| crystal | space group | system | theory | remark | result |
|---|---|---|---|---|---|
| wurtzite BeO | P63mc | Sc on Be's site | DD-RSH-CAM | less sure for a partly filled d or f shell; the host's gap may be too wide; this method missed its lab check | E(+1/0) - E_VBM 8.25 eV; E_CBM - E(+1/0) 3.42 eV; E(0/−2) - E_VBM 10.10 eV; E_CBM - E(0/−2) 1.56 eV; E(−2/−3) - E_VBM 10.33 eV; E_CBM - E(−2/−3) 1.34 eV |
| a-C:H (36% H) containing one added W atom | - | mean over the most stable site of each cell | r²SCAN | not checked against measurements; the glass is a bond-switching model; an electronic state is unsure | E(+1/0) - E_VBM 0.13 eV |